USb (space group Fm-3m), (001) surface, 9.1 Å film | r2SCAN | surface energy 0.8 J/m²